{"compound": "Si(100)-(2×1):H with one H bonded to each Si of every dimer", "system": "loss peak (mostly the Si-H stretch of SiH bonded to three Si) in the infrared difference spectrum (after less before, reacting groups only, field normal to the surface, 20 cm-1 line width) of the step Si-H* + MoCl5 → Si-MoCl4* + HCl, slab model with a cell area of 1.2 nm²", "method": "r²SCAN+rVV10", "remark": "the product may have lower forms", "band position (harmonic approximation) [1/cm]": 2161}
{"compound": "gaseous SiHBrI2⁻", "system": "doublet, anion of: bromodiiodosilane", "method": "ωB97X-D3(BJ)", "Si partial atomic charge (Hirshfeld) [e]": 0.06, "H partial atomic charge (Hirshfeld) [e]": -0.10, "Br partial atomic charge (Hirshfeld) [e]": -0.24, "net charge on each I atom from Hirshfeld population analysis [e]": -0.36, "Hirshfeld spin on Si": 0.43, "Hirshfeld spin on H": 0.02}
{"compound": "O-assisted acetylacetonate decomposition (acac* + O* → CH3C(O)CC(CH3)O* + OH*) on Ir(111)", "system": "acac: acetylacetonate", "method": "r²SCAN+rVV10//rev-vdW-DF2", "remark": "not checked against measurements", "ΔE_rxn (species adsorbed separately) [eV]": -0.19}
{"compound": "amorphous phase of In-Ga-Zn-O with 1:3:2 cation stoichiometry", "system": "Zn atom (neighbours O at 1.93, 2.02, 2.03 and 2.32 Å; H at 1.82 Å; nearest metal Ga at 2.96 Å; 1.82 Å from the defect) at an O vacancy holding one H (charge 0; as H on metal; the missing O was bonded to 1 In, 1 Ga and 1 Zn; nearest metals Zn at 1.8 Å, Ga at 1.8 Å, In at 2.5 Å, Ga at 3.1 Å and Zn at 3.2 Å)", "method": "HSE06 on r²SCAN geometries", "remark": "a learned potential made the glass; this form is never the stable one in HSE06", "l = 0 component of the spin population in the atom's PAW augmentation sphere [electrons]": 0.007, "p-orbital spin population in the atom's PAW sphere [electrons]": 0.007, "atomic d spin population ρd within the PAW radius [electrons]": 0.004}
{"compound": "Ta substituting for Al at the Σ3 (112)[1-10] symmetric tilt grain boundary in CsCl-type RuAl", "system": "substituting on the most compressed Al site, one solute atom per 0.87 nm²", "method": "r²SCAN", "remark": "not checked against measurements; the host has moments that may be an artifact", "energy of the segregated solute minus that of the solute on a substitutional site in bulk RuAl [eV]": 0.10}
{"compound": "CoSi2", "space_group": "Fm-3m, cubic", "system": "point defect Pt_Co", "method": "r²SCAN", "defect relaxation volume (192-site supercell) [Å^3]": 9.4, "distance from the point-defect atom to the closest silicon atom [Å]": 2.45, "Bader charge of the Pt defect atom [e]": -2.43}
{"compound": "the gas-phase dissociative electron attachment e⁻ + TiF2(NMe2) → TiF2 + NMe2⁻", "method": "r²SCAN-D4//ωB97X-D3(BJ)", "remark": "not checked against measurements", "thermochemical onset at 0 K [eV]": 3.26}
{"compound": "a free-standing (-201) film of 6 cation layers cut from β (C2/m) Ga2O3", "system": "indexed on a 12.2 × 3.0 × 5.8 Å cell, 2×1 cell, with 1 × (O replaced by 2 F) on each face per 45 Å² cell", "method": "r²SCAN+rVV10", "remark": "not checked against measurements; the k-mesh can miss a band edge", "average bulk-based EA of the two surfaces [eV]": 6.62}
{"compound": "sapphire (Al2O3)", "system": "point defect As_Al, charge state -2, off-center As, phonon-carrier scattering neglected, directionally averaged", "method": "r²SCAN + T-matrix and Boltzmann transport", "remark": "this method missed its lab check on dopants that give free carriers; the defect's scattering is probably a little low", "n_defect for a 10% reduction in κL at 300 K [cm^-3]": 1.5e+19, "n_defect for a 50% reduction in κL at 300 K [cm^-3]": 2.4e+20}
{"compound": "amorphous SiO2 with 4.1 OH/nm²", "system": "reaction MoOF4 → MoOF3* + F* (opening one of the surface's Si-O bonds), 1.45 nm² supercell, gas pressure 10 Pa", "method": "transition-state theory on optB88-vdW//r²SCAN+rVV10", "remark": "r2SCAN+rVV10 missed its lab check on sticking probabilities; one patch of a glass that a learned potential made; the product can fall back, so it assumes a further step that takes 1 s; the slab has a lower form; with estimated vibrations", "log10 of the site-normalized net reaction rate in s⁻¹ at 150 °C, with competing channels neglected": 1.7, "log10 of the site-normalized net reaction rate in s⁻¹ at 250 °C, with competing channels neglected": -0.2, "log10 of the site-normalized net reaction rate in s⁻¹ at 350 °C, with competing channels neglected": -2.4, "log10 of the site-normalized net reaction rate in s⁻¹ at 450 °C, with competing channels neglected": -4.0}
{"compound": "uncovered (0001) face of ruthenium", "system": "band of the C-H stretch of CH3 bonded to N (the 3rd highest in wavenumber of 5 such; one mode per cell) at the reacting site after the step Hf(NMe2)4 → Hf(NMe2)3* + NMe2*, slab model with a cell area of 1.0 nm²", "method": "GGA-PBEsol", "remark": "the product may have lower forms", "average length of the bonds undergoing the stretching vibration [Å]": 1.120}
{"compound": "gas-phase protolysis Pt(MeCp)(CH3)3 + HCl → Pt(MeCp)(CH3)2Cl + CH4", "method": "ωB97M-V//ωB97X-D3(BJ)", "Eckart tunnelling correction κ for the highest-energy TS at 100 °C": 1.3, "Eckart tunnelling correction κ for the highest-energy TS at 200 °C": 1.2, "Eckart tunnelling correction κ for the highest-energy TS at 300 °C": 1.1, "Eckart tunnelling correction κ for the highest-energy TS at 400 °C": 1.1}
{"compound": "reaction C2H6* → 2 CH3* on Si-terminated tetragonal WSi2(112)", "method": "rev-vdW-DF2", "remark": "this method missed its lab check", "barrier height from the adsorbed reactant to the transition state [eV]": 2.10, "apparent activation energy relative to the gas-phase reactant [eV]": 1.86}
{"compound": "substitutional nitrogen at the O site in the 180° polarization domain wall lying on (110) in Pca2_1 Hf0.5Zr0.5O2", "system": "with the tetragonal pattern reversed and the polar layers in register, cations ordered in planes that alternate along c, charge -1, defect at (0.25, 0.75, 0.25) of the non-polar parent's cell, 3-fold O site, one defect per 74 Å² of wall, wall moving with oxygen crossing the cation plane", "method": "PBEsol on r²SCAN+rVV10 geometries", "remark": "not checked against measurements; depends on the cell's width", "domain-wall motion barrier without the defect, for the same wall area [eV]": 0.256}
{"compound": "amorphous phase of In-Ga-Zn-O with 3:1:1 cation stoichiometry", "system": "In atom (bonded to 5 O and 1 H; to 6 O without the defect; 2.17 Å from the defect) at an O vacancy holding one H (charge +1; as H on metal; the missing O was bonded to 2 In, 1 Ga and 1 Zn; nearest metals Ga at 1.9 Å, In at 2.4 Å, In at 2.5 Å, Zn at 2.6 Å and In at 3.4 Å)", "method": "HSE06 on r²SCAN geometries", "remark": "such values missed their lab check, which had only other elements; a learned potential made the glass", "¹¹⁵In quadrupole coupling C_Q (eQV_zz/h) [MHz]": 226}
{"compound": "isolated neutral Y–In diatomic system", "system": "lowest state found, referenced to the free atoms", "method": "scalar-relativistic Hartree-Fock", "remark": "not checked against measurements", "potential energy of interaction with the atoms 0.3 Å apart [eV]": 11237.2, "potential energy of interaction with the atoms 0.35 Å apart [eV]": 7719.2, "potential energy of interaction with the atoms 0.4 Å apart [eV]": 5366.0, "potential energy of interaction with the atoms 0.45 Å apart [eV]": 3800.8, "potential energy of interaction with the atoms 0.5 Å apart [eV]": 2784.4, "potential energy of interaction with the atoms 0.6 Å apart [eV]": 1606.7}
{"compound": "Ag at a Σ3(110) twist GB in bcc Mo", "system": "one impurity atom per 0.84 nm²", "method": "RPBE", "remark": "only its sign in r2SCAN was checked against measurements", "Rice-Wang ΔW_sep per solute, no solute migration to a better surface site after cleavage (< 0 embrittling) [eV]": -1.39}
{"compound": "amorphous phase of In-Ga-Zn-O with 1:2:1 cation stoichiometry", "system": "O atom (bonded to 1 In and 2 Ga; 2.71 Å from the defect) at an O vacancy holding one H (charge +1; as H on metal; the missing O was bonded to 1 In, 2 Ga and 1 Zn; nearest metals Zn at 1.9 Å, In at 2.0 Å, Ga at 2.4 Å, Ga at 2.9 Å and Ga at 3.2 Å)", "method": "r²SCAN", "remark": "not checked against measurements; a learned potential made the glass; includes a lasting rearrangement of the glass; without the cell's charged background, about 0.2 eV higher per unit of positive charge; with the core hole its sign may differ", "ΔEB(O 1s, initial state) with respect to the pristine-film O average [eV]": 0.07, "initial-state contribution to the O 1s binding energy shift, referenced to the same atom with no defect present [eV]": -0.11}
{"compound": "wurtzite-type Al0.67Sc0.33N(0001) capacitor with Ti-terminated TiN(111) electrodes at zero bias", "system": "8 cation planes thick, ordered alloy with zigzag chains of the rarer cation, rock-salt TiN strained to fit the film, single domain, with 1/3 N added for each outermost cation at its top interface", "method": "RPBE on r²SCAN+rVV10 geometries", "remark": "not checked against measurements; the electrode is strained by up to 5.6%; an interface reacted; carriers spilled into the film in r2SCAN+rVV10, so barriers and fields reflect a pinned band edge, not the interface; such voltages were far off in lab checks, mostly with the wrong sign", "built-in voltage Vbi (top minus bottom electron barrier, D = 0) [V]": -0.52}
{"compound": "clean Cu(111) single-crystal surface", "system": "ordered monolayer of the thiol C18H38S (R-SH → RS* + ½ H2, R = octadecyl)", "method": "r²SCAN+rVV10 on rev-vdW-DF2 geometries", "remark": "this kind of calculation missed its lab check; without the metal adatoms that real thiolates bind", "optimal packing density among 3.64, 4.55 and 5.21 (lowest energy per molecule) [molecules/nm²]": 3.64}
{"compound": "amorphous InGaZnO4 (cooled at 270 K/ps)", "system": "Ga atom (neighbours O at 1.81, 1.85 and 1.99 Å; H at 1.55 Å; nearest metal Zn at 2.70 Å; 1.55 Å from the defect) at interstitial H (charge -1; as H on metal; nearest metals Ga at 1.6 Å, Zn at 3.0 Å, In at 3.0 Å, Zn at 3.1 Å and Ga at 3.2 Å)", "method": "LAK ΔSCF on r²SCAN geometries", "remark": "not checked against measurements; a learned potential made the glass; usually not the lowest form at this charge; includes a lasting rearrangement of the glass; without the cell's charged background, about 0.2 eV higher per unit of positive charge", "core-electron binding energy shift ΔCEBE of Ga 2p from the Ga mean in the defect-free film [eV]": -0.22}
{"compound": "amorphous HfO2 with 6.7 OH/nm²", "system": "reaction O-[C4H12NSi]* + HfCl4 → O-HfCl3* + [C4H12NSi]Cl at a full inhibitor layer of bis(dimethylamino)dimethylsilane (bound by SiMe2(NMe2)2 + H* → SiC4H12N* + C2H7N; 1.7 per nm²), less one molecule per cell,, 1.19 nm² supercell, gas pressure 10 Pa", "method": "transition-state theory on optB88-vdW//r²SCAN+rVV10", "remark": "not checked against measurements; from a constrained structure, not a true saddle; one patch of a glass that a learned potential made; other bonds change too; with estimated vibrations", "log10 of the site-normalized net reaction rate in s⁻¹ at 150 °C, with competing channels neglected": -8.3, "log10 of the site-normalized net reaction rate in s⁻¹ at 250 °C, with competing channels neglected": -4.2, "log10 of the site-normalized net reaction rate in s⁻¹ at 350 °C, with competing channels neglected": -1.4}
{"compound": "clean (110) facet of W", "system": "full inhibitor layer of dichlorodimethylsilane (bound by SiMe2Cl2 → SiC2H6* + 2 Cl*), A = 1.48 nm², θ = 2.0 molecules nm⁻²", "method": "r²SCAN+rVV10", "remark": "its electronic state is in doubt", "work function (WF) [eV]": 4.00}
{"compound": "LaF3 (0001)", "system": "ligand transfer F* + AlCl(CH3)2 → CH3* + AlFCl(CH3), which hands CH3 to a top La atom (originally bonded to 9 F), in-plane supercell area: 1.33 nm2", "method": "transition-state theory on r²SCAN+rVV10", "remark": "this method missed its lab check on barriers; a higher saddle may lie on the way; a lower path may exist; the products lie above the transition state", "log10 of the kinetic constant in s⁻¹ for the adsorbed molecule passing over the barrier at 150 °C": -14.0, "log10 of the kinetic constant in s⁻¹ for the adsorbed molecule passing over the barrier at 250 °C": -9.0, "log10 of the kinetic constant in s⁻¹ for the adsorbed molecule passing over the barrier at 350 °C": -5.6}